Relaxed structures from a DFT study of an O vacancy holding one H in amorphous In2O3 (in cells of 150 atoms)

They can include metastable forms and reference structures, such as a clean host or a free molecule. Learned potentials proposed many of the starting structures, and made any amorphous part.

A periodic cell (HIn60O89, charge +1), relaxed in r2SCAN:
150
Lattice="12.4862 0 0 0 12.4862 0 0 0 12.4862" pbc="T T T"
In 11.38 6.639 0.046
O 8.175 3.72 0.304
O 0.513 0.754 0.367
O 3.777 3.231 0.545
In 5.936 3.577 0.492
In 2.653 1.398 0.644
In 12.223 2.778 0.616
O 4.469 8.22 0.65
O 4.508 0.171 0.81
In 2.368 7.891 0.822
In 8.084 9.033 0.841
O 2.354 10.38 0.773
In 4.51 10.465 0.931
O 8.555 0.833 1.113
O 12.357 5.066 1.119
In 8.249 5.766 1.106
In 2.108 4.727 1.208
O 6.609 10.708 1.192
O 11.734 10.684 1.232
In 10.069 11.883 1.267
O 9.641 7.512 1.427
O 0.353 8.04 1.401
In 6.447 0.561 1.532
O 6.194 5.28 1.753
O 1.474 2.889 1.935
In 0.941 11.668 1.903
In 8.878 2.756 2.059
In 5.229 7.018 2.199
O 6.57 2.563 2.314
O 2.947 6.32 2.317
O 8.963 10.364 2.333
O 11.046 2.757 2.396
O 2.416 0.481 2.634
O 9.381 4.946 2.709
O 7.029 8.177 2.759
H 3.795 3.735 3.01
In 11.794 4.671 3.1
O 4.465 10.261 3.068
O 10.825 0.11 3.163
In 9.985 7.361 3.442
In 6.859 10.375 3.374
In 0.404 8.552 3.502
O 6.127 12.451 3.543
O 0.86 10.618 3.698
In 5.37 3.608 3.777
In 2.019 2.409 3.913
In 3.988 12.19 3.857
O 11.917 6.6 3.959
In 10.099 10.928 4.121
O 8.857 2.28 4.172
O 1.239 4.415 4.23
O 4.72 7.173 4.216
O 10.936 9.029 4.307
In 10.993 1.835 4.456
In 2.842 5.955 4.473
O 6.723 5.049 4.565
O 2.112 8.073 4.603
In 8.79 4.451 4.728
O 3.668 1.508 4.819
In 6.783 7.312 4.823
In 3.999 9.123 4.804
O 8.822 6.644 4.941
O 8.23 11.39 4.943
O 0.55 1.32 4.983
O 10.943 4.075 4.991
In 7.39 0.917 5.093
O 6.194 9.398 5.176
O 6.111 2.57 5.426
In 0.952 11.552 5.538
O 4.059 4.565 5.605
O 3.262 11.065 5.592
In 12.303 5.392 6.043
O 11.088 11.318 5.957
O 1.836 6.109 6.404
O 8.873 8.877 6.545
In 10.946 9.105 6.538
In 6.16 4.535 6.591
O 0.539 9.701 6.614
O 6.139 12.355 6.614
In 4.627 1.566 6.717
O 10.973 1.834 6.73
In 7.374 10.341 6.716
O 8.493 1.315 6.944
O 8.458 4.542 6.852
O 6.699 6.79 6.885
In 1.827 8.126 6.936
O 3.851 8.581 6.904
O 11.132 6.924 6.972
In 0.553 1.945 7.148
In 8.883 6.768 7.123
O 2.783 2.418 7.445
In 2.874 4.543 7.441
O 1.142 12.42 7.435
In 10.091 12.458 7.353
O 0.505 4.014 7.487
In 4.029 10.797 7.62
In 9.492 3.01 7.847
O 6.101 2.588 8.008
O 4.907 5.178 8.208
In 5.205 7.506 8.205
O 5.861 9.856 8.2
O 8.518 11.312 8.321
In 7.096 0.692 8.412
O 4.293 0.21 8.505
In 0.387 10.764 8.613
O 0.877 7.778 8.705
O 11.113 9.505 8.674
O 2.452 10.355 8.906
O 9.362 7.256 9.054
O 11.12 12.134 9.118
O 10.65 4.004 9.246
In 2.639 1.273 9.258
In 11.399 7.412 9.294
O 2.242 4.832 9.442
O 0.602 1.845 9.46
In 5.934 3.873 9.609
O 8.52 2.03 9.672
In 0.217 4.003 9.753
O 3.846 7.457 9.813
O 7.732 4.836 9.938
O 6.421 7.839 9.953
In 9.779 10.499 9.963
O 4.275 2.462 10.194
In 1.9 6.853 10.225
In 6.473 10.026 10.206
O 6.814 12.207 10.285
O 12.363 5.998 10.633
In 8.162 6.832 10.6
O 0.437 11.096 10.783
In 11.926 0.579 10.872
In 9.356 3.831 10.906
In 2.567 10.582 10.971
In 4.966 0.469 11.073
In 3.24 4.051 11.108
O 2.838 0.313 11.157
O 8.289 9.611 11.198
O 4.706 10.601 11.242
O 11.008 8.361 11.299
In 8.372 0.9 11.411
O 5.254 4.894 11.361
In 5.077 7.013 11.429
O 1.696 8.615 11.435
O 9.988 11.98 11.587
O 10.732 2.286 11.695
O 1.242 3.468 11.704
O 9.608 5.754 11.839
O 6.437 1.68 12.048
O 2.751 6.046 12.108
In 12.413 9.55 12.173
O 7.142 7.249 12.472

A periodic cell (HIn60O89, charge +1), relaxed in HSE06:
150
Lattice="12.4862 0 0 0 12.4862 0 0 0 12.4862" pbc="T T T"
In 11.391 6.593 0.019
O 8.185 3.711 0.309
O 0.557 0.763 0.363
O 3.788 3.229 0.539
In 5.946 3.585 0.49
In 12.253 2.771 0.624
O 4.473 8.195 0.648
In 2.675 1.398 0.654
O 4.526 0.168 0.813
In 2.379 7.866 0.807
In 8.08 9.028 0.84
O 2.382 10.398 0.753
In 4.52 10.461 0.937
O 8.55 0.833 1.117
O 12.369 5.071 1.13
In 8.262 5.761 1.098
In 2.117 4.721 1.218
O 6.604 10.697 1.214
O 11.755 10.732 1.191
In 10.062 11.882 1.271
O 9.622 7.495 1.443
O 0.397 8.075 1.422
In 6.448 0.575 1.554
O 6.21 5.304 1.717
O 1.502 2.885 1.934
In 0.977 11.651 1.883
In 8.888 2.757 2.062
In 5.225 7.011 2.207
O 6.57 2.575 2.31
O 2.958 6.306 2.318
O 8.974 10.353 2.311
O 11.062 2.765 2.398
O 2.43 0.469 2.63
O 9.363 4.922 2.708
O 7.002 8.185 2.761
H 3.821 3.756 3.015
In 11.803 4.675 3.106
O 4.453 10.264 3.078
O 10.764 0.114 3.18
In 9.991 7.37 3.446
In 6.837 10.371 3.376
In 0.405 8.555 3.51
O 6.114 12.456 3.549
O 0.844 10.626 3.69
In 5.388 3.601 3.779
In 2.01 2.397 3.914
O 11.907 6.606 3.94
In 3.981 12.182 3.873
In 10.073 10.921 4.121
O 8.853 2.293 4.175
O 1.248 4.41 4.205
O 4.714 7.177 4.214
O 10.931 9.035 4.309
In 10.986 1.844 4.449
In 2.836 5.948 4.471
O 6.72 5.044 4.571
O 2.109 8.071 4.608
In 8.79 4.465 4.723
O 3.638 1.487 4.836
In 6.77 7.315 4.823
In 3.997 9.117 4.814
O 8.806 6.663 4.927
O 8.204 11.378 4.923
O 0.531 1.335 4.971
O 10.943 4.094 4.988
In 7.391 0.92 5.102
O 6.19 9.395 5.181
O 6.095 2.563 5.428
In 0.916 11.531 5.53
O 4.048 4.585 5.617
O 3.262 11.042 5.596
O 11.052 11.302 5.962
In 12.287 5.389 6.06
O 1.812 6.1 6.392
In 6.152 4.536 6.583
O 8.867 8.89 6.583
In 10.932 9.114 6.554
O 0.521 9.689 6.625
O 6.174 12.374 6.623
In 4.617 1.564 6.717
O 10.978 1.841 6.726
In 7.364 10.356 6.716
O 8.464 4.547 6.843
O 8.511 1.329 6.946
O 6.696 6.795 6.881
In 1.808 8.113 6.925
O 3.83 8.566 6.919
O 11.124 6.936 6.954
In 0.557 1.939 7.144
In 8.879 6.783 7.112
O 2.777 2.432 7.449
In 2.867 4.548 7.436
O 1.078 12.402 7.396
In 10.106 12.476 7.355
O 0.492 4.005 7.486
In 3.998 10.785 7.626
In 9.5 3.02 7.839
O 6.093 2.59 8.012
O 4.916 5.178 8.195
In 5.204 7.504 8.206
O 5.845 9.874 8.2
O 8.523 11.335 8.309
O 4.237 0.217 8.434
In 7.112 0.716 8.405
In 0.379 10.774 8.623
O 0.88 7.752 8.699
O 11.105 9.513 8.704
O 2.436 10.373 8.923
O 9.384 7.188 9.053
O 11.118 12.146 9.125
In 2.667 1.31 9.273
O 10.655 3.96 9.257
In 11.405 7.424 9.305
O 2.25 4.829 9.438
O 0.628 1.833 9.458
In 5.917 3.883 9.6
O 8.533 2.013 9.688
In 0.225 3.992 9.749
O 3.864 7.425 9.826
O 6.438 7.84 9.939
In 9.761 10.552 9.949
O 7.724 4.8 9.964
O 4.285 2.473 10.206
In 1.907 6.852 10.223
In 6.466 10.034 10.198
O 6.785 12.227 10.263
O 12.369 5.984 10.609
In 8.163 6.787 10.579
O 0.434 11.096 10.789
In 11.937 0.585 10.88
In 9.365 3.803 10.911
In 2.568 10.596 10.981
In 4.975 0.473 11.106
In 3.236 4.06 11.115
O 2.869 0.32 11.151
O 8.282 9.67 11.192
O 11.047 8.317 11.329
O 4.713 10.593 11.251
In 8.345 0.886 11.416
O 5.247 4.901 11.359
In 5.11 7.018 11.425
O 1.707 8.616 11.437
O 9.977 12.005 11.59
O 10.783 2.296 11.7
O 1.248 3.473 11.699
O 9.612 5.73 11.836
O 6.438 1.677 12.067
O 2.717 6.033 12.114
In 12.423 9.538 12.179
O 7.177 7.255 12.442

A periodic cell (HIn60O89, charge +1), relaxed in r2SCAN:
150
Lattice="12.4862 0 0 0 12.4862 0 0 0 12.4862" pbc="T T T"
In 11.349 6.699 0.041
O 7.071 7.162 0.024
O 8.232 3.654 0.278
O 0.571 0.777 0.41
In 6.009 3.547 0.463
O 3.899 3.131 0.635
In 2.68 1.408 0.699
In 12.267 2.79 0.673
O 4.43 8.219 0.651
O 4.527 0.112 0.802
In 2.28 8.032 0.778
In 8.037 8.987 0.838
O 2.353 10.339 0.778
In 4.519 10.423 0.934
O 8.552 0.787 1.113
O 12.267 5.051 1.106
In 8.323 5.713 1.092
O 0.138 8.127 1.199
O 6.622 10.671 1.202
O 11.748 10.758 1.191
In 10.04 11.836 1.296
In 2.031 4.948 1.402
O 9.587 7.495 1.418
In 6.453 0.492 1.522
H 4.014 5.632 1.731
O 6.424 5.114 1.921
In 0.956 11.673 1.925
O 1.546 3.019 1.986
In 8.919 2.697 2.061
In 5.32 6.904 2.11
O 6.595 2.475 2.288
O 11.065 2.717 2.421
O 8.962 10.285 2.377
O 2.016 6.784 2.487
O 2.435 0.498 2.64
O 9.393 4.856 2.699
O 6.994 8.133 2.766
In 11.677 4.702 3.094
O 4.48 10.248 3.078
O 10.785 0.111 3.189
In 9.925 7.521 3.446
In 0.465 8.412 3.393
In 6.851 10.342 3.395
In 5.579 3.688 3.63
O 6.134 12.429 3.555
O 0.925 10.542 3.666
O 3.622 4.14 3.949
O 11.789 6.638 3.904
In 3.983 12.176 3.86
In 2.109 2.559 3.98
O 4.647 7.12 4.148
O 8.834 2.281 4.184
In 10.097 10.935 4.162
O 1.005 4.5 4.33
In 2.725 6.019 4.346
O 11.012 9.079 4.295
In 11.025 1.84 4.468
In 8.826 4.475 4.719
O 6.71 5.062 4.73
O 2.051 8.121 4.774
In 3.979 9.092 4.79
O 3.599 1.386 4.933
O 8.782 6.665 4.896
In 6.71 7.27 4.851
O 0.593 1.381 4.967
O 10.893 4.051 5.039
O 8.218 11.378 4.962
In 7.381 0.919 5.096
O 6.194 9.352 5.194
O 6.052 2.601 5.427
In 1.01 11.513 5.51
O 3.282 11.02 5.597
In 12.341 5.356 6.022
O 11.137 11.326 5.967
O 2.097 6.013 6.378
O 8.944 8.904 6.506
In 11.035 9.101 6.509
O 6.169 12.358 6.641
In 4.639 1.514 6.741
In 6.425 4.372 6.727
O 0.598 9.717 6.678
In 7.399 10.32 6.722
O 11.019 1.798 6.752
O 8.527 1.308 6.933
O 8.562 4.529 6.873
O 6.739 6.771 6.943
O 11.151 6.901 6.918
O 3.892 8.578 6.912
In 1.875 8.095 6.955
In 0.597 1.945 7.12
In 8.923 6.814 7.077
O 2.823 2.472 7.443
O 1.203 12.431 7.402
In 10.113 12.424 7.373
O 0.516 4.033 7.54
In 4.021 10.785 7.623
In 2.748 4.542 7.658
In 9.591 2.973 7.845
O 4.843 5.038 7.976
O 6.148 2.552 8.057
In 5.225 7.526 8.188
O 5.875 9.855 8.201
O 8.543 11.273 8.342
In 7.166 0.668 8.423
O 4.261 0.21 8.515
O 0.871 7.478 8.594
O 11.169 9.476 8.646
In 0.402 10.822 8.595
O 2.451 10.292 8.902
O 9.336 7.23 9.039
O 11.134 12.109 9.137
In 2.637 1.309 9.286
O 10.653 4.031 9.265
In 11.382 7.382 9.265
O 0.6 1.837 9.437
In 5.806 3.87 9.628
O 2.218 4.787 9.618
O 8.611 1.976 9.664
O 3.836 7.287 9.751
In 0.187 3.974 9.852
O 7.649 4.786 9.934
O 6.383 7.832 9.974
In 9.821 10.392 9.998
O 4.229 2.502 10.234
In 6.477 10.028 10.205
In 1.86 6.837 10.268
O 6.813 12.194 10.28
In 8.11 6.79 10.579
O 12.314 6.024 10.676
O 0.465 11.154 10.772
In 11.926 0.594 10.897
In 9.339 3.801 10.89
In 2.571 10.611 10.96
In 4.97 0.459 11.081
O 2.857 0.315 11.163
O 10.915 8.454 11.198
O 8.255 9.568 11.215
O 4.706 10.576 11.235
In 3.2 4.041 11.32
O 1.657 8.664 11.342
In 8.394 0.854 11.405
O 5.216 4.907 11.407
In 5.019 7.029 11.44
O 9.988 11.928 11.593
O 10.782 2.288 11.705
O 1.221 3.398 11.719
O 9.584 5.766 11.798
O 6.465 1.648 12.025
In 12.341 9.61 12.101
O 2.652 6.092 12.177

A periodic cell (HIn60O89, charge +1), relaxed in HSE06:
150
Lattice="12.4862 0 0 0 12.4862 0 0 0 12.4862" pbc="T T T"
In 11.345 6.698 0.025
O 8.242 3.64 0.286
O 0.625 0.791 0.408
In 6.021 3.545 0.464
O 3.935 3.085 0.601
O 4.443 8.196 0.646
In 2.709 1.403 0.721
In 12.293 2.775 0.686
O 4.55 0.092 0.816
In 2.291 8.038 0.763
In 8.033 8.984 0.829
O 2.381 10.328 0.774
In 4.535 10.407 0.943
O 8.551 0.781 1.124
O 12.235 5.058 1.11
In 8.322 5.709 1.086
O 11.772 10.808 1.141
O 0.148 8.139 1.183
O 6.623 10.648 1.228
In 10.039 11.831 1.303
In 1.939 4.991 1.381
O 9.561 7.489 1.425
In 6.458 0.5 1.55
H 3.991 5.611 1.773
O 6.422 5.127 1.893
In 0.989 11.652 1.903
O 1.581 3.047 1.987
In 8.921 2.692 2.067
In 5.297 6.889 2.126
O 6.583 2.487 2.297
O 11.071 2.727 2.418
O 8.976 10.274 2.361
O 2.015 6.806 2.479
O 2.445 0.472 2.631
O 9.367 4.835 2.7
O 6.971 8.123 2.772
In 11.64 4.718 3.094
O 4.47 10.249 3.09
O 10.748 0.116 3.204
In 9.9 7.548 3.443
In 0.452 8.401 3.381
In 6.836 10.329 3.399
In 5.572 3.686 3.641
O 6.131 12.424 3.563
O 0.893 10.535 3.653
O 11.753 6.662 3.84
In 3.981 12.173 3.866
In 2.11 2.594 3.989
O 3.634 4.144 4.025
O 8.835 2.285 4.187
O 4.637 7.124 4.159
In 10.082 10.938 4.166
O 0.987 4.549 4.306
In 2.716 6.022 4.336
O 10.989 9.086 4.305
In 11.027 1.856 4.461
In 8.819 4.483 4.718
O 6.708 5.054 4.733
O 2.04 8.121 4.77
In 3.976 9.087 4.798
O 3.596 1.386 4.919
O 8.767 6.677 4.891
In 6.697 7.265 4.855
O 8.201 11.363 4.949
O 0.585 1.466 4.956
O 10.883 4.072 5.034
In 7.389 0.916 5.104
O 6.193 9.345 5.199
O 6.056 2.593 5.426
In 0.993 11.445 5.507
O 3.273 11.004 5.593
In 12.342 5.337 6.029
O 11.105 11.304 5.977
O 2.094 6 6.374
In 11.015 9.1 6.52
O 8.933 8.904 6.553
O 6.198 12.373 6.644
In 4.635 1.514 6.723
In 6.425 4.355 6.721
O 0.578 9.688 6.692
In 7.395 10.331 6.723
O 11.024 1.807 6.755
O 8.545 1.313 6.941
O 8.557 4.521 6.869
O 6.733 6.777 6.943
O 11.16 6.901 6.891
In 1.858 8.07 6.941
O 3.87 8.575 6.924
In 0.605 1.939 7.113
In 8.921 6.817 7.069
O 1.124 12.405 7.341
O 2.823 2.481 7.439
In 10.13 12.438 7.377
O 0.519 4.024 7.54
In 3.996 10.778 7.621
In 2.749 4.541 7.661
In 9.597 2.976 7.847
O 4.848 5.014 7.962
O 6.146 2.552 8.058
In 5.232 7.551 8.189
O 5.861 9.869 8.199
O 8.548 11.292 8.335
O 4.212 0.217 8.436
In 7.175 0.687 8.417
O 0.882 7.488 8.604
In 0.395 10.824 8.599
O 11.157 9.484 8.668
O 2.44 10.33 8.912
O 9.368 7.147 9.034
O 11.137 12.118 9.143
In 2.677 1.342 9.299
O 10.666 3.98 9.285
In 11.396 7.397 9.274
O 0.643 1.83 9.442
In 5.794 3.88 9.617
O 2.232 4.783 9.621
O 8.62 1.963 9.686
O 3.865 7.269 9.762
In 0.2 3.973 9.86
O 7.646 4.75 9.958
O 6.413 7.836 9.959
In 9.807 10.441 9.985
O 4.245 2.511 10.241
In 6.473 10.038 10.198
In 1.878 6.838 10.265
O 6.782 12.212 10.257
In 8.118 6.743 10.556
O 12.326 6.027 10.664
O 0.47 11.159 10.774
In 11.943 0.599 10.898
In 9.353 3.775 10.904
In 2.58 10.622 10.962
In 4.983 0.462 11.127
O 2.894 0.313 11.155
O 10.931 8.434 11.211
O 8.25 9.636 11.213
O 4.714 10.562 11.247
In 3.207 4.047 11.34
O 1.671 8.67 11.336
In 8.373 0.833 11.409
O 5.216 4.91 11.408
In 5.062 7.032 11.435
O 9.98 11.948 11.596
O 10.836 2.29 11.709
O 1.219 3.441 11.734
O 9.587 5.745 11.802
O 6.478 1.631 12.055
In 12.346 9.605 12.088
O 2.63 6.088 12.185
O 7.105 7.168 12.473

A periodic cell (HIn60O89, charge +1), relaxed in r2SCAN:
150
Lattice="12.4862 0 0 0 12.4862 0 0 0 12.4862" pbc="T T T"
In 11.27 6.654 0.007
O 7.052 7.224 0.045
O 8.18 3.735 0.273
O 0.454 0.755 0.41
In 6.003 3.567 0.436
In 12.184 2.827 0.622
O 4.502 8.314 0.602
In 2.594 1.392 0.687
O 3.846 3.201 0.672
O 4.513 0.193 0.817
In 2.381 7.898 0.825
In 8.051 9.037 0.849
O 2.325 10.417 0.778
In 4.493 10.49 0.942
O 11.538 4.866 0.959
O 8.579 0.846 1.131
In 8.232 5.774 1.08
O 6.604 10.725 1.204
O 11.723 10.655 1.279
In 10.074 11.876 1.295
O 9.592 7.528 1.422
O 0.345 8.045 1.378
In 6.471 0.54 1.52
In 2.584 4.688 1.614
O 6.098 5.233 1.86
O 1.459 2.893 1.98
H 1.063 5.567 1.983
In 0.895 11.703 1.953
In 8.945 2.785 2.055
In 5.287 7.134 2.23
O 6.621 2.549 2.264
O 3.195 6.67 2.341
O 8.942 10.37 2.363
O 11.066 2.716 2.461
O 2.429 0.473 2.656
O 9.182 4.907 2.715
O 7.043 8.204 2.82
In 11.947 4.695 2.999
O 4.49 10.244 3.091
O 10.86 0.087 3.188
In 9.979 7.375 3.429
In 6.866 10.399 3.406
In 0.384 8.574 3.469
In 5.63 3.773 3.606
O 3.605 4.152 3.573
O 6.125 12.477 3.554
O 0.888 10.617 3.723
O 11.9 6.62 3.912
In 3.988 12.181 3.876
In 2.076 2.467 3.962
O 8.838 2.286 4.195
In 10.089 10.937 4.153
O 10.934 9.042 4.308
In 11.021 1.856 4.45
O 1.123 4.445 4.429
In 2.786 6.03 4.361
O 4.759 7.128 4.372
O 2.062 8.081 4.646
In 8.872 4.472 4.737
O 6.754 5.104 4.736
In 4.009 9.106 4.827
O 3.594 1.409 4.942
O 10.957 4.091 4.93
In 6.807 7.333 4.926
O 0.576 1.337 5.006
O 8.848 6.668 4.96
O 8.227 11.421 4.973
In 7.372 0.963 5.106
O 6.211 9.412 5.22
O 6.015 2.656 5.408
O 3.275 11.036 5.611
In 0.995 11.564 5.555
In 12.335 5.362 5.998
O 11.12 11.315 5.977
O 2.127 6.046 6.377
O 8.912 8.905 6.546
In 10.998 9.114 6.534
O 6.157 12.398 6.642
O 11.003 1.833 6.749
In 6.443 4.408 6.723
O 0.587 9.706 6.655
In 7.399 10.361 6.741
In 4.635 1.541 6.755
O 8.516 1.323 6.947
O 8.591 4.532 6.876
O 11.187 6.915 6.94
In 1.855 8.093 6.937
O 3.858 8.62 6.933
O 6.769 6.775 7.004
In 0.576 1.962 7.139
In 8.957 6.8 7.128
In 10.109 12.446 7.364
O 2.802 2.475 7.45
O 0.507 4.058 7.537
O 1.194 12.437 7.456
In 4.006 10.806 7.649
In 2.735 4.548 7.654
In 9.569 2.974 7.885
O 4.823 5.025 7.939
O 6.14 2.559 8.04
In 5.223 7.565 8.189
O 5.866 9.887 8.217
O 8.545 11.301 8.347
In 7.159 0.684 8.444
O 4.256 0.229 8.537
O 0.903 7.561 8.641
In 0.401 10.799 8.627
O 11.165 9.484 8.676
O 2.448 10.323 8.947
O 9.372 7.283 9.062
O 11.127 12.117 9.136
In 2.608 1.3 9.291
O 10.641 4.058 9.28
In 11.417 7.397 9.294
O 0.568 1.837 9.428
In 5.802 3.879 9.6
O 2.19 4.798 9.602
O 8.561 2.03 9.661
O 3.848 7.25 9.724
In 0.172 3.977 9.847
O 7.631 4.844 9.842
O 6.34 7.888 10
In 9.819 10.432 10.003
O 4.213 2.501 10.242
In 6.47 10.068 10.233
In 1.889 6.836 10.29
O 6.836 12.221 10.306
In 8.063 6.863 10.544
O 12.349 6.014 10.679
O 0.432 11.102 10.808
In 11.909 0.575 10.905
In 9.299 3.885 10.889
In 2.554 10.628 11.007
In 4.964 0.477 11.088
O 2.82 0.351 11.192
O 8.275 9.557 11.202
O 4.696 10.664 11.235
In 3.163 4.043 11.279
O 11.014 8.42 11.276
In 8.454 0.935 11.429
O 5.237 4.87 11.377
O 1.727 8.618 11.426
In 4.995 6.998 11.458
O 9.987 11.926 11.609
O 10.657 2.239 11.684
O 1.201 3.334 11.689
O 9.46 5.849 11.735
O 6.467 1.674 12.029
O 2.864 6.045 12.178
In 12.438 9.549 12.213

A periodic cell (HIn60O89, charge +1), relaxed in HSE06:
150
Lattice="12.4862 0 0 0 12.4862 0 0 0 12.4862" pbc="T T T"
O 7.076 7.217 0.021
O 8.178 3.718 0.275
O 0.503 0.77 0.404
In 6.006 3.567 0.433
In 12.215 2.834 0.63
O 4.504 8.296 0.607
In 2.619 1.386 0.703
O 3.845 3.207 0.664
O 4.528 0.185 0.825
In 2.392 7.856 0.817
In 8.046 9.027 0.843
O 2.355 10.449 0.756
O 11.557 4.875 0.973
In 4.5 10.48 0.951
O 8.567 0.844 1.132
In 8.229 5.762 1.073
O 6.599 10.711 1.226
O 11.741 10.711 1.236
In 10.061 11.873 1.302
O 9.568 7.508 1.432
O 0.403 8.103 1.413
In 6.466 0.545 1.544
In 2.601 4.665 1.639
O 6.098 5.237 1.852
H 1.085 5.56 1.913
In 0.937 11.684 1.924
O 1.484 2.874 1.992
In 8.947 2.779 2.057
In 5.285 7.126 2.236
O 6.6 2.554 2.262
O 3.21 6.648 2.342
O 8.95 10.353 2.347
O 11.072 2.729 2.459
O 2.445 0.454 2.656
O 9.146 4.878 2.708
O 7.018 8.205 2.824
In 11.941 4.709 3.003
O 4.481 10.249 3.105
O 10.785 0.101 3.206
In 9.975 7.398 3.43
In 6.852 10.389 3.406
In 0.383 8.584 3.484
In 5.634 3.772 3.611
O 3.613 4.153 3.592
O 6.121 12.474 3.563
O 0.857 10.634 3.717
O 11.883 6.636 3.878
In 3.987 12.18 3.891
In 2.073 2.467 3.972
O 8.832 2.296 4.197
In 10.069 10.936 4.157
O 10.926 9.052 4.315
In 11.016 1.871 4.441
O 1.117 4.473 4.407
In 2.785 6.038 4.36
O 4.749 7.14 4.373
In 8.868 4.484 4.73
O 6.746 5.099 4.746
O 2.06 8.084 4.651
In 4.011 9.11 4.838
O 3.589 1.408 4.944
O 10.951 4.112 4.922
O 8.831 6.683 4.946
In 6.789 7.327 4.931
O 0.562 1.37 5.001
O 8.206 11.406 4.96
In 7.378 0.962 5.112
O 6.214 9.405 5.226
O 6.016 2.649 5.407
O 3.271 11.029 5.613
In 0.965 11.542 5.552
In 12.332 5.351 5.999
O 11.087 11.301 5.985
O 2.13 6.04 6.374
O 8.912 8.911 6.586
In 10.987 9.119 6.55
O 6.181 12.411 6.647
In 4.633 1.54 6.75
O 11.006 1.844 6.749
In 6.446 4.387 6.719
O 0.569 9.692 6.666
In 7.396 10.37 6.738
O 8.586 4.529 6.865
O 11.191 6.92 6.917
In 1.842 8.082 6.929
O 3.838 8.627 6.943
O 8.533 1.329 6.951
O 6.762 6.79 7.009
In 0.578 1.954 7.142
In 8.956 6.811 7.116
O 2.799 2.48 7.449
O 1.124 12.416 7.419
In 10.127 12.464 7.368
O 0.51 4.051 7.525
In 2.736 4.545 7.651
In 3.978 10.805 7.654
In 9.57 2.98 7.881
O 4.827 4.979 7.918
O 6.141 2.547 8.045
In 5.24 7.616 8.191
O 5.854 9.899 8.222
O 8.548 11.322 8.333
In 7.171 0.695 8.437
O 4.213 0.236 8.48
O 0.904 7.582 8.646
In 0.392 10.801 8.64
O 11.148 9.494 8.707
O 2.436 10.357 8.966
O 9.391 7.205 9.061
O 11.125 12.131 9.146
In 2.637 1.334 9.307
O 10.649 4.008 9.292
In 11.421 7.412 9.305
O 0.599 1.83 9.428
In 5.782 3.878 9.587
O 2.198 4.806 9.593
O 8.579 2.006 9.679
O 3.873 7.242 9.711
In 0.182 3.973 9.842
O 7.627 4.794 9.848
O 6.363 7.89 10.003
In 9.796 10.497 9.988
In 6.466 10.071 10.238
O 4.217 2.513 10.254
In 1.905 6.848 10.275
O 6.809 12.233 10.284
In 8.052 6.793 10.517
O 12.358 6.005 10.649
O 0.426 11.098 10.817
In 11.919 0.583 10.919
In 9.307 3.843 10.894
In 2.551 10.642 11.02
In 4.97 0.469 11.12
O 2.849 0.359 11.189
O 8.275 9.628 11.207
O 4.702 10.659 11.245
In 3.159 4.059 11.282
O 11.049 8.371 11.313
In 8.417 0.913 11.434
O 5.244 4.867 11.373
O 1.74 8.616 11.437
In 5.002 6.995 11.452
O 9.975 11.956 11.614
O 10.711 2.252 11.695
O 1.202 3.362 11.682
O 9.449 5.811 11.729
O 6.46 1.663 12.046
O 2.888 6.058 12.15
In 12.448 9.534 12.223
In 11.256 6.607 12.457
